Calculated properties

r2SCAN predicts that UHf4C5 (R-3m) has a density of 12.88 g/cm³, an energy above competing phases of 10 meV/atom, a cohesive energy of 7.81 eV/atom and a states at Fermi level of 0.24 per eV per atom.
r2SCAN predicts that Y11OsF36 (P1) has a density of 5.60 g/cm³, an energy above competing phases of 85 meV/atom and a cohesive energy of 5.95 eV/atom.
r2SCAN gives Hf36Cl (P-3m1) (no spin) a density of 13.04 g/cm³, a cohesive energy of 6.25 eV/atom and a states at Fermi level of 0.63 per eV per atom.
r2SCAN+rVV10 predicts that Sc3GaO6 (Ia-3) has a density of 4.41 g/cm³, an energy above competing phases of 46 meV/atom and a cohesive energy of 6.71 eV/atom.
In experiments on AlSb (F-43m), the density is 4218 kg/m³ (298 K). LDA predicts that zinc-blende AlSb has a density of 4.34 g/cm³ and an energy above competing phases of -150 meV/atom.
r2SCAN gives CaAs2P (P-1) a density of 4.09 g/cm³, an energy above competing phases of 5 meV/atom, a cohesive energy of 3.50 eV/atom and a states at Fermi level of 0.01 per eV per atom.
PBEsol predicts that Sc32AuSb31 (Im-3m) has a density of 6.20 g/cm³, an energy above competing phases of 308 meV/atom and a states at Fermi level of 1.28 per eV per atom.
r2SCAN predicts that Zr3Ru5Si2 (P4/mbm) has a density of 8.79 g/cm³, an energy above competing phases of -20 meV/atom, a cohesive energy of 6.59 eV/atom and a states at Fermi level of 0.19 per eV per atom.
r2SCAN+rVV10 gives Lu2SeS2 (Immm) a density of 6.44 g/cm³, an energy above competing phases of 3 meV/atom and a cohesive energy of 5.84 eV/atom.
r2SCAN gives Na3GdI2Br4 (C2) a density of 3.84 g/cm³, an energy above competing phases of 6 meV/atom and a cohesive energy of 3.31 eV/atom.
r2SCAN+rVV10 predicts that TlBiSe2 (R-3m) has a density of 8.05 g/cm³, an energy above competing phases of -48 meV/atom and a cohesive energy of 3.08 eV/atom.
r2SCAN gives CdAlSbSe (Pmn21) a density of 4.89 g/cm³, an energy above competing phases of -23 meV/atom and a cohesive energy of 2.98 eV/atom.
r2SCAN gives Ba24Ge7O36(CO4) (I-4m2) a density of 6.01 g/cm³, an energy above competing phases of 15 meV/atom and a cohesive energy of 5.44 eV/atom.
r2SCAN+rVV10 gives AuAsI (Cmcm) a density of 7.59 g/cm³, an energy above competing phases of 154 meV/atom, a cohesive energy of 2.72 eV/atom and a states at Fermi level of 0.55 per eV per atom.
r2SCAN+U predicts that NiZr(BO3)2 (R-3) has a density of 4.55 g/cm³ and an energy above competing phases of 13 meV/atom.
r2SCAN+rVV10 gives La2SbBr2 (R-3m) a density of 5.34 g/cm³, an energy above competing phases of 12 meV/atom, a cohesive energy of 4.71 eV/atom and a states at Fermi level of 0.37 per eV per atom.